Simulation summary

Formula & Space group & Case & Theory & Remark & Result \\
\hline
Ni3 Sr2 & P$\bar{3}$m1, #164 & - & PET-OMat-S (machine-learned potential) & - & Hill shear modulus 18.94 GPa; VRH-averaged elastic modulus E 49.86 GPa; elastic modulus C$_{11}$ 114.5 GPa; elastic modulus C$_{12}$ 41.61 GPa; elastic modulus C$_{13}$ 13.18 GPa; elastic modulus C$_{33}$ 66.29 GPa \\
Au2 La1 P2 Sr1 & P$\bar{3}$m1, #164 & - & GGA-PBEsol & - & V/N 22.1 Å3/atom \\
Ga1 Mn1 Pt1 Rh1 & F$\bar{4}$3m, #216 & - & HSE & - & V/N 14.3 Å3/atom \\
Cr1 Ir2 & Fmmm, #69 & - & r²SCAN & - & mass per unit volume 18.16 g cm⁻³; mean NN distance 2.581 Å; unit-cell edge length a 3.789 Å; b 3.791 Å; unit cell dimension c 11.11 Å; mean bond length between the Ir site and its 12 nearest neighbours 2.685 Å \\
Al3 In1 P3 Sb1 & Pmm2, #25 & -1.5% biaxial strain in the (001) plane & HSE & - & calculated E$_g$ 1.36 eV \\
Cu1 Ga1 Ir1 Pd1 & F$\bar{4}$3m, #216 & +1% biaxial strain in the (001) plane & rSCAN & - & calculated E$_g$ 0.00 eV \\
Ba1 O3 & Aea2, #41 & at 7.5 GPa & PBE0+SOC & without LO-TO splitting & maximum zone-center phonon frequency (no LO-TO splitting) 998 1/cm \\
Au2 Ca1 In2 Mg1 & P$\bar{3}$m1, #164 & on the lattice of SrMgAu2In2 & AM05 & - & calculated E$_g$ 0.00 eV \\